PBEsol on HSE06 geometries run on wurtzite AlN in P6₃mc, Al-site Fe, charge +1, spin 2, about C3v symmetry, nucleus: Al with 4 N at 1.87 to 1.90 Å, 3.14 Å from the atom with the most spin, mean of 6 alike finished: integrated spin magnetization in the atom's Voronoi volume = 0.017 electrons
r2SCAN-D4/SMD//B3LYP-D4 run on water-phase oxidation of Ge-H in the SiGe model cluster GeH(SiH₃)₂-H by H₂O₂ with NH₃, 3 further explicit waters, etchant at 1 mol/L, its parts already together, one-step oxidation (remark: this method missed its lab check; the change with temperature is unreliable; B3LYP-D4 and ωB97M-V disagree, so the saddle may be misplaced; ωB97M-V's barriers for Ge and SiGe are far above those from measured etch rates) finished: log10 of the Eyring rate constant per bond (s⁻¹) at 80 °C and 1 M preassociated etchant = -3.2